According to PBEsol on HSE06 geometries, a chromium-for-gallium substitution in monoclinic gallium(III) oxide (charge +2, spin 1/2, on the Ga site with 4 O at a mean 1.84 Å, about Cs symmetry, nucleus: O with 1 Cr at 1.67 Å and 2 Ga at 2.14 to 2.15 Å, 1.67 Å from the atom with the most spin) has a ¹⁷O hyperfine coupling (A$_{xx}$ + A$_{yy}$ + A$_{zz}$)/3 of -2.08 MHz, an axial component of the ¹⁷O hyperfine tensor, (A∥ − A$_{iso}$)/2 of -9.17 MHz, an electric quadrupole interaction constant eQV_zz/h of O-17 of 3.59 MHz and an atomic spin population (Voronoi partitioning) of 0.023 electrons.
At the PBEsol on HSE06 geometries level, a vacancy of Y in cubic Y2O3 (space group Ia-3) (charge +1, spin 1, on the Y site with 6 O at a mean 2.28 Å, about C1 symmetry, nucleus: O with 3 Y at 2.15 to 2.23 Å, 3.14 Å from the atom with the most spin) (remark: the state is in doubt) shows a ¹⁷O hyperfine coupling (A$_{xx}$ + A$_{yy}$ + A$_{zz}$)/3 of -3.43 MHz, an axial component of the ¹⁷O hyperfine tensor, (A∥ − A$_{iso}$)/2 of -10.1 MHz and an atomic spin population (Voronoi partitioning) of 0.140 electrons.
At the PBEsol on HSE06 geometries level, hydrogen in an interstitial position paired with a carbon-for-oxygen substitution in alpha-quartz silica (charge 0, spin 1/2, about C1 symmetry, nucleus: O with 2 Si at 1.61 to 1.62 Å, 2.8 Å from the atom with the most spin) shows a ¹⁷O hyperfine coupling (A$_{xx}$ + A$_{yy}$ + A$_{zz}$)/3 of -6.02 MHz, an axial component of the ¹⁷O hyperfine tensor, (A∥ − A$_{iso}$)/2 of -3.24 MHz, an electric quadrupole interaction constant eQV_zz/h of O-17 of -4.76 MHz and an atomic spin population (Voronoi partitioning) of 0.021 electrons.
According to r2SCAN on HSE06 geometries, an oxygen vacancy in monoclinic hafnia (charge -1, spin 1/2, on the O site with 4 Hf at a mean 2.20 Å, about C1 symmetry, nucleus: O with 3 Hf at 2.04 to 2.12 Å, 5.14 Å from the atom with the most spin) (remark: in a test radical the isotropic part was over 25% off the all-electron value) has a ¹⁷O hyperfine coupling (A$_{xx}$ + A$_{yy}$ + A$_{zz}$)/3 of -7.74 MHz and an axial component of the ¹⁷O hyperfine tensor, (A∥ − A$_{iso}$)/2 of -0.69 MHz.
According to DD-PBE0 on HSE06 geometries, a copper-for-hafnium substitution in HfZrO$_{4}$ (HZO) (space group Pc) (polar orthorhombic phase, Hf and Zr in alternate (001) planes, charge +1, spin 2, about C1 symmetry, nucleus: O with 2 Zr at 2.11 to 2.23 Å, 1 Hf at 2.21 Å and 1 Cu at 2.22 Å, 2.22 Å from the atom with the most spin) (remark: this charge is never the stable one; a lower, rearranged state exists) has a ¹⁷O hyperfine coupling (A$_{xx}$ + A$_{yy}$ + A$_{zz}$)/3 of -6.28 MHz, an axial component of the ¹⁷O hyperfine tensor, (A∥ − A$_{iso}$)/2 of -3.80 MHz, an electric quadrupole interaction constant eQV_zz/h of O-17 of -1.67 MHz and an atomic spin population (Voronoi partitioning) of 0.092 electrons.
According to PBEsol on HSE06 geometries, a ruthenium-for-zinc substitution in wurtzite zinc oxide (space group P6$_{3}$mc) (charge +1, spin 5/2, about C3v symmetry, nucleus: O with 4 Zn at 1.95 to 1.97 Å, 4.98 Å from the atom with the most spin, mean of 9 alike) has a ¹⁷O hyperfine coupling (A$_{xx}$ + A$_{yy}$ + A$_{zz}$)/3 of -0.94 MHz, an axial component of the ¹⁷O hyperfine tensor, (A∥ − A$_{iso}$)/2 of -0.29 MHz, an electric quadrupole interaction constant eQV_zz/h of O-17 of -0.22 MHz and an atomic spin population (Voronoi partitioning) of 0.007 electrons.
According to HSE06, an aluminum vacancy paired with a silicon-for-aluminum substitution in α-aluminum oxide (space group R$\bar{3}$c) (charge 0, spin 1, about C1 symmetry, nucleus: O with 3 Al at 1.87 to 1.94 Å, with the most spin, mean of 2 alike) has a ¹⁷O hyperfine coupling (A$_{xx}$ + A$_{yy}$ + A$_{zz}$)/3 of -25.8 MHz, an axial component of the ¹⁷O hyperfine tensor, (A∥ − A$_{iso}$)/2 of -61.2 MHz, an electric quadrupole interaction constant eQV_zz/h of O-17 of -13.1 MHz, an EFG asymmetry parameter η of 0.22, an atomic spin population (Voronoi partitioning) of 0.788 electrons and a PAW-sphere s spin population of the atom of 0.012 electrons.
According to HSE06, an aluminum-for-zirconium substitution in monoclinic zirconium dioxide (space group P2$_{1}$/c) (charge +1, spin 1, about C1 symmetry, nucleus: O with 1 Al at 2.10 Å and 2 Zr at 2.28 to 2.41 Å, with the most spin) (remark: a lower, rearranged state exists) has a ¹⁷O hyperfine coupling (A$_{xx}$ + A$_{yy}$ + A$_{zz}$)/3 of -26.7 MHz, an axial component of the ¹⁷O hyperfine tensor, (A∥ − A$_{iso}$)/2 of -63.6 MHz, an electric quadrupole interaction constant eQV_zz/h of O-17 of -14.2 MHz, an EFG asymmetry parameter η of 0.19, an atomic spin population (Voronoi partitioning) of 0.918 electrons and a PAW-sphere s spin population of the atom of 0.013 electrons.
According to HSE06, F on O's site next to N on O's site in bixbyite In2O3 (space group Ia-3) (charge +1, spin 1/2, about C1 symmetry, nucleus: O with 4 In at 2.11 to 2.26 Å, 2.91 Å from the atom with the most spin) has a ¹⁷O hyperfine coupling (A$_{xx}$ + A$_{yy}$ + A$_{zz}$)/3 of -7.76 MHz, an axial component of the ¹⁷O hyperfine tensor, (A∥ − A$_{iso}$)/2 of -7.09 MHz, an electric quadrupole interaction constant eQV_zz/h of O-17 of -2.33 MHz, an EFG asymmetry parameter η of 0.84, an atomic spin population (Voronoi partitioning) of 0.037 electrons and a PAW-sphere s spin population of the atom of 0.001 electrons.
At the r2SCAN on HSE06 geometries level, Zn on Ga's site next to interstitial H in InGaZnO4 (space group P2/m) (Ga and Zn ordered in rows, charge +1, spin 1/2, about C1 symmetry, nucleus: O with 1 Ga at 1.94 Å and 2 Zn at 2.05 to 2.06 Å, with the most spin) (remark: in a test radical the isotropic part was over 25% off the all-electron value) shows a ¹⁷O hyperfine coupling (A$_{xx}$ + A$_{yy}$ + A$_{zz}$)/3 of -61.2 MHz and an axial component of the ¹⁷O hyperfine tensor, (A∥ − A$_{iso}$)/2 of -72.9 MHz.